Computed values

We ran SevenNet-0 (machine-learned potential) on cubic LuAlH6 in Fm-3m and found that its bulk modulus B is 52 GPa.

When KV2Br3Cl3 in Cm is calculated with SevenNet-0 (machine-learned potential), the bulk modulus B is 15 GPa.

When tetragonal Mn3CoFe6Ni6 in I4mm is calculated with MACE-MPA-0 (machine-learned potential), the bulk modulus B is 151 GPa.

We ran r²SCAN on Hf7ZrSi2C4 in Cm and found that its bulk modulus B is 182 GPa.

When wurtzite cadmium(II) oxide is calculated with GGA-PBEsol, the bulk modulus B is 102 GPa. Experiment gives CdO (monteponite, Fm-3m) a bulk modulus of 148 GPa (isothermal).

When tetragonal MgHfPt2As2 in I-42d is calculated with PET-OMAD-S (machine-learned potential), the bulk modulus B is 118 GPa.

We ran r²SCAN on Ca2PdPtAu2Al4 in Amm2 and found that its bulk modulus B is 91 GPa.

We ran PET-OMat-S (machine-learned potential) on tetragonal Ta8V in I4/mmm and found that its bulk modulus B is 186 GPa.

When orthorhombic Ta4W3Ir in Pmmm is calculated with HSE, the bulk modulus B is 275 GPa.

We ran MACE-MPA-0 (machine-learned potential) on trigonal LaIrSbO6 in P312 and found that its bulk modulus B is 130 GPa.

When Sr2PdIn2 in C2/m is calculated with GGA-PBEsol, the bulk modulus B is 40 GPa.

We ran MACE-MPA-0+D3(BJ) (machine-learned potential) on trigonal RbCdInI6 in P312 (remark: doubtful: it relaxed to a cell whose proportions differ from the given one's by over 8%) and found that its bulk modulus B is 14 GPa.

We ran r²SCAN on tetragonal Ta2Ir5RuSi4 in I4/mmm and found that its bulk modulus B is 289 GPa.

When monoclinic Ag2Cu7 in C2/m is calculated with MACE-MPA-0 (machine-learned potential), the bulk modulus B is 114 GPa.

When cubic Rh4Co4Hg4AlGa3 in P-43m is calculated with MACE-MPA-0 (machine-learned potential), the bulk modulus B is 164 GPa.

When tetragonal TiPd8 in I4/mmm is calculated with MEAM (force field), the bulk modulus B is 189 GPa.

When Zr3Ni in Cmcm is calculated with GGA-PBEsol, the bulk modulus B is 113 GPa.

When tetragonal Ni2ZnAl2 in P4/mbm is calculated with GGA-PBEsol, the bulk modulus B is 144 GPa.

We ran HSE on ZrCu4Al in F-43m and found that its bulk modulus B is 132 GPa.

We ran GGA-PBEsol on orthorhombic Sc5Si2Te2 in Cmce and found that its bulk modulus B is 83 GPa.

When tetragonal Mn5Si in P4/mmm is calculated with MACE-MPA-0 (machine-learned potential), the bulk modulus B is 169 GPa.

We ran GGA-PBEsol on Nb2Ir2In in P4/mbm and found that its bulk modulus B is 217 GPa.

We ran HSEsol on tetragonal Sc2InAlC in P4/mmm and found that its bulk modulus B is 117 GPa.

We ran HISS on monoclinic GaAl3AsP2Bi in Cm and found that its bulk modulus B is 77 GPa.

We ran GGA-PBEsol on SrPdP in Amm2 and found that its bulk modulus B is 83 GPa.

We ran PET-OMat-S (machine-learned potential) on K3In2Br5 in I4/mmm and found that its bulk modulus B is 15 GPa.

We ran GGA-PBEsol on Ga6PNAs3Sb in Pm and found that its bulk modulus B is 74 GPa.

We ran PET-OMAD-S (machine-learned potential) on Sr2In3 in Fdd2 and found that its bulk modulus B is 34 GPa.

When orthorhombic LaYCo2 in Amm2 is calculated with PET-OMat-S (machine-learned potential), the bulk modulus B is 40 GPa.

When Sr2SH2 in P-3m1 is calculated with PET-MAD-S 1.6 (machine-learned potential), the bulk modulus B is 45 GPa.

We ran HSE on cubic ordered Hf0.5Zr0.5W2 in F-43m and found that its bulk modulus B is 234 GPa.

When monoclinic Ni3Pd2Ag3 in C2 is calculated with EAM (force field), the bulk modulus B is 145 GPa.